Ag3Cu4Al5 [Cmm2] (at 20 GPa) was studied in DFT (PBEsol), where its volume equals 13.0 Å³ per atom.
Within DFT (r2SCAN), SnSi2 [Imm2] is found to have a volume of 24.7 Å³ per atom.